formula; case; method; remark; change in electron barrier height, ΔΦB,n (positive = higher EWF) [eV]
O on N's site in a stack of monoclinic HfO2(010) between TiN(001) electrodes with 7.5 more O per nm²; in the electrode's outer plane at interface 1, at a site bonded to 5 Ti, 9.4×10¹³ per cm²; hybrid DFT (HSE06); "one site in one model; only its sign was checked against measurements"; -0.01
V_O in an Mo(110)/a-Al₂O₃/Mo(110) stack with 6.2 extra O atoms per nm²; 3.9 Å from the electrode's outer plane at interface 2, in the amorphous Al2O3, at a site bonded to 3 Al, 8.9×10¹³ per cm²; DFT (r2SCAN); "one site in one model; includes a wider rearrangement of the stack; only its sign was checked against measurements"; -0.47
N on O's site in a stack of orthorhombic Hf0.5Zr0.5O2 between W(001) electrodes with 6.0 more O per nm²; 1.3 Å from the electrode's outer plane at interface 2, at a site bonded to 1 Hf + 2 W, 7.5×10¹³ per cm²; LAK; "one site in one model; only its sign was checked against measurements"; 0.05
an N vacancy in a stack of amorphous HfO2 and amorphous SiO2 between TiN(001) electrodes with 1.7 more O per nm²; in the electrode's outer plane at interface 1 (with the amorphous HfO2), at a site bonded to 5 Ti, 8.6×10¹³ per cm²; LAK; "one site in one model; only its sign was checked against measurements"; -0.08
C substituting for O in an orthorhombic Hf₀.₅Zr₀.₅O₂ stack between TiN(111) electrodes with 5.6 nm⁻² excess O; 1.4 Å from the electrode's outer plane at interface 1, at a site bonded to 2 Hf + 3 Ti, 6.3×10¹³ per cm²; DFT (r2SCAN); "one site in one model; the oxide holds a little charge at the Fermi level; only its sign was checked against measurements"; 0.15
V_N defect in the TaN(001)–m-HfO₂(001)–TaN(001) sandwich; 4.2 Å inside the electrode from interface 1, at a site bonded to 6 Ta, 7.5×10¹³ per cm²; DFT (r2SCAN); "one site in one model; only its sign was checked against measurements"; -0.02
interstitial F in a heterostructure of amorphous Al₂O₃ between TaN(001) electrodes carrying 4.8 extra O per square nanometre; 2.0 Å from the electrode's outer plane at interface 1, 8.0×10¹³ per cm²; LAK; "one site in one model; another form of the defect shifts it differently; only its sign was checked against measurements"; 0.12
interstitial O in a stack of amorphous Al2O3 between Ru(0001) electrodes; 1.4 Å from the electrode's outer plane at interface 2, 10.5×10¹³ per cm²; DFT (r2SCAN); "one site in one model; only its sign was checked against measurements"; -0.06
W vacancy in a stack of amorphous SiO2 between W(110) electrodes with 1.8 more O per nm²; in the electrode's outer plane at interface 1, at a site bonded to 2 O + 8 W, 8.8×10¹³ per cm²; DFT (PBEsol); "one site in one model; only its sign was checked against measurements"; 0.07
V_O in an Ru(0001)/a-SiO₂/Ru(0001) stack with 1.1 extra O atoms per nm²; 2.0 Å from the electrode's outer plane at interface 1, at a site bonded to 1 Ru + 1 Si, 10.5×10¹³ per cm²; LAK; "one site in one model; only its sign was checked against measurements"; 0.08
H on O's site in a stack of amorphous HfO2 between Pt(111) electrodes; 1.9 Å from the electrode's outer plane at interface 1, at a site bonded to 2 Hf + 1 Pt, 9.9×10¹³ per cm²; hybrid DFT (HSE06); "one site in one model; the defect moves or rebonds away from this site; includes a wider rearrangement of the stack; run without spin; only its sign was checked against measurements"; -0.25
La on Hf's site in a stack of amorphous HfO2 between W(110) electrodes with 6.2 more O per nm²; 2.7 Å from the electrode's outer plane at interface 1, at a site bonded to 7 O, 8.8×10¹³ per cm²; hybrid DFT (HSE06); "one site in one model; includes a wider rearrangement of the stack; another form of the defect shifts it differently; only its sign was checked against measurements"; 0.54
O_i in an a-ZrO₂ stack with TiN(001) electrodes on both sides; 2.0 Å from the electrode's outer plane at interface 2, 8.6×10¹³ per cm²; DFT (r2SCAN); "one site in one model; the defect moves or rebonds away from this site; includes a wider rearrangement of the stack; the oxide holds a little charge at the Fermi level; only its sign was checked against measurements"; 0.01
interstitial N in a stack of amorphous HfO2 between Ru(0001) electrodes; 1.0 Å from the electrode's outer plane at interface 1, 10.5×10¹³ per cm²; DFT (PBEsol); "one site in one model; only its sign was checked against measurements"; 0.05
O_i in an a-HfO₂ stack with Ti₃AlC(001) electrodes on both sides; 4.0 Å inside the electrode from interface 1, 7.2×10¹³ per cm²; LAK; "one site in one model; only its sign was checked against measurements"; -0.01